Calculated properties

Task: estimate the DD-PBE0 on HSE06 geometries result for H(i)-Ca(Hf) in m-hafnia (charge 0, spin 1/2, about C1 symmetry, nucleus: Hf with 7 O at 2.07 to 2.16 Å, 2.07 Å from the atom with the most spin) (remark: this charge is never the stable one).
Answer: Voronoi spin population of the atom -0.018 electrons

Task: estimate the DD-PBE0 on HSE06 geometries result for a Co(Al) center in aluminum nitride (AlN) (charge -2, spin 1, about C1 symmetry, nucleus: N with 3 Al at 1.81 to 1.82 Å and 1 Co at 2.11 Å, 2.11 Å from the atom with the most spin).
Answer: isotropic ¹⁴N hfcc 1.71 MHz, nitrogen-14 anisotropic hyperfine parameter (A∥ − a)/2 0.63 MHz and Voronoi spin population of the atom 0.005 electrons

Q: What does r²SCAN give for a Ga dangling bond with three N back-bonds and added OH near the Si3N4 interface on the polar faces of Al0.25Ga0.75N (depth 0.6 Å in Al0.25Ga0.75N from interface 1 between metal-polar (0001) Al0.25Ga0.75N and Si3N4) (remark: one site in one model; the passivant also bonds to other atoms; its depth differs with its charge; this method missed its lab check)?
A: The oxygen-hydrogen bond length, charge state 0 is 0.985 angstrom, the harmonic O–H stretching wavenumber in charge state 0 is 3328 cm-1, the O-H stretching-mode wavenumber including anharmonicity, charge state 0 is 3029 cm-1, the harmonic O–D stretching frequency, charge state 0 is 2423 cm-1 and the anharmonic O–D stretching-mode wavenumber (q = 0) is 2266 cm-1.

Task: estimate the optB88-vdW//rev-vdW-DF2 result for the surface reaction HI(ads) + F(ads) → HF(ads) + I(ads) on Mo(110) bearing 10.7 preadsorbed F per nm² (supercell area of 1.12 nm²) (remark: the same calculation in rev-vdW-DF2 missed its lab check on clean surfaces' barriers; an adsorbed state may be short-lived; the layer rearranges into a higher form than its reference, and a lower one may exist; the layer has a lower arrangement that the search missed).
Answer: Ea relative to separately adsorbed reactants 0.29 eV and Ea,rev (from separately adsorbed products) 1.23 eV

Task: estimate the ωB97M-V/SMD//B3LYP-D4 result for the first transition state in the aqueous cleavage of the Si-O bond of Si(OH)3-OH by acid hydrolysis with H3O⁺ (1 further explicit water, etchant at 1 mol/L, associative path; at this point: Si-O forms and H transfer).
Answer: WBI of the Si–O bond to the leaving group 0.50, IAO net charge q(Si) of the central atom 1.93 e, leaving O atom charge (IAO) -0.71 e and Wiberg bond index of the forming Si–O bond 0.23

Task: estimate the LAK on r²SCAN geometries result for a Zn atom (bonded to 4 O; 3.66 Å from the defect) at an O vacancy with one H 2.8 Å away (charge -1; as H on metal; the missing O was bonded to 3 Ga; the metals nearest to the vacant site are Ga at 1.5 Å, Ga at 1.6 Å, Ga at 2.5 Å, Zn at 3.3 Å and Zn at 3.7 Å) in amorphous Ga-Zn-O with Ga:Zn = 1:2 (remark: such values missed their lab check; a learned potential made the glass; metals trap two of the electrons, and in HSE06 such forms are almost never as stable as charge +1).
Answer: zinc-67 quadrupolar coupling C_Q 26.7 MHz

Q: What does RPBE//r²SCAN+rVV10 give for the etch step F2(g) → 2 F (near the surface, with no covalent bond to it), with none of the surface's bonds parted, where those two aren't free atoms, but lie 1.9 Å apart as the molecule's anion (the first reaction of F2 near the C-C dimer bond of (*C)2(*CH)CH) on diamond(100)(2×1) with each dimer atom capped by one H (1.01 nm² supercell) (remark: not checked against measurements; the gas has taken charge in one state, which semilocal DFT tends to put too low)?
A: The ΔE_rxn (separated reactants → product) is -0.18 eV.

Q: What does r²SCAN+rVV10 give for Nd/Ta co-substituted anatase TiO2 with 1 Nd and 1 Ta on the Ti sublattice per 16 f.u. (space group P1, fully optimized lattice, most stable atomic arrangement found, axes referred to ideal anatase with a ≤ b) (remark: this method missed its lab check; functionals disagree on whether it's polar; the cell is polar, so this may be a frozen ferroelectric's response)?
A: The ω_soft (E ∥ a) is 265 cm-1, the soft TO mode frequency for E ∥ b is 249 cm-1, the soft-mode frequency (E ∥ c) is 299 cm-1, the fraction of the a-axis ionic permittivity due to the soft mode is 0.29, the soft-mode fraction of the ionic dielectric constant along b is 0.34 and the soft-mode fraction of the ionic dielectric constant along c is 0.25.

Q: What does LAK on r²SCAN geometries give for an In atom (bonded to 5 O; 3.66 Å from the defect) at interstitial H (charge +1; as a hydroxyl; nearest metals Ga at 2.5 Å, In at 2.7 Å, Ga at 2.9 Å, In at 3.1 Å and Zn at 3.1 Å) in a-InGaZnO4 model prepared by cooling at 3 K/ps (remark: such values missed their lab check, which had only other elements; a learned potential made the glass)?
A: The ¹¹⁵In NQCC (C_Q) is 374 MHz.

Task: estimate the harmonic transition-state theory on rev-vdW-DF2 result for the reaction Co(tmeda)Cl2* + SiCl3* → Co(tmeda)Cl* + SiCl4* on Co/Si-terminated CoSi2(110) (tmeda: tetramethylethylenediamine) (remark: this method missed its lab check on barriers; a lower minimum lies just before the saddle; only an estimate, as no saddle converged; further bonds break past the saddle).
Answer: log10 of the site-normalized forward rate constant in s⁻¹ at unit coverages, 200 °C 9.4, log10 of the site-normalized forward rate constant in s⁻¹ at unit coverages, 300 °C 10.2 and log10 of the site-normalized forward rate constant in s⁻¹ at unit coverages, 400 °C 10.7

Q: What does r²SCAN ΔSCF on r²SCAN+rVV10 geometries give for a Ti atom (bonded to 4 N, and to 2 O of the surface) of intact adsorbed Ti(NMe2)4 on bare (-111) surface of monoclinic ZrO2 (surface concentration Γ = 0.75 nm⁻²) (remark: its lab check passed, but had no case like this; its calibration, in a metal, may not carry over; less sure for a transition metal in a compound)?
A: The Ti 2p3/2 binding energy (referenced to the vacuum level of the adsorbate-free surface, calibrated to one measured line) is 461.41 eV.

Q: What does GGA-PBEsol give for brittle cleavage along a (0001) sheet of La solutes occupying Co lattice sites in cobalt (Co) (space group P63/mmc, hexagonal) (4.78 La atoms/nm² (1 per 4 primitive surface cells), charge-neutral supercell, cleaved between atomic layers 1.98 Å apart, La on the relaxed cleavage surface)?
A: The work function (of the face with La) is 1.92 eV.

Task: estimate the HSE06 on r²SCAN geometries result for Co interstitial at the (111) coherent twin boundary in germanium (Ge) (space group Fd-3m, cubic) (defect charge of +1) (remark: not checked against measurements).
Answer: ΔE_seg, most favourable site in the fault, negative values favouring segregation 0.167 eV

Q: What does HSE06 ΔSCF give for an added F atom (bonded to 1 Ga at 1.92 Å; 2.9 Å into the In0.5Ga0.5As from the interface) at an As dangling bond (backed by two Ga and one In) with added F (charge -2; 1.7 Å into the In0.5Ga0.5As from the interface) in a stack of Al2O3-covered In0.5Ga0.5As(110) (remark: atoms' shifts narrowly missed their lab check; one small model of the interface; the alloy is an ordered stand-in; the passivant doesn't stay bonded at the defect; the defect has rebonded away from its first site)?
A: The F 1s BE referenced to the In0.5Ga0.5As VBM (calibrated to a single experimental peak) is 682.76 eV.

Q: What does HSE06 on r²SCAN geometries give for the F-43m BAs host with selenium incorporated at 1.56% of the arsenic lattice positions (5.7×10²⁰ cm⁻³) (periodic charge-neutral doping, pristine r2SCAN lattice constants, SOC not included) (remark: not checked against measurements)?
A: The M_rms·V_cell for dopant scattering of electrons (q = 0.66 Å⁻¹, states 0.01 eV from Ec) is 2 eV Å³.

Task: estimate the rev-vdW-DF2 result for the conversion of adsorbed N2H4 to adsorbed NH2NH plus adsorbed hydrogen on Ru(0001) covered beforehand by 1.3 COD per nm² (1.59 nm² cell, cod: 1,5-cyclooctadiene).
Answer: length of the breaking N-H bond in the transition state 1.50 angstrom, rigid-slab imaginary frequency at the first-order saddle point, given as a positive number 1231 cm-1, net atomic Bader charges summed over the adsorbate in the transition state -0.22 e and ZPVE correction to the forward barrier height -0.26 eV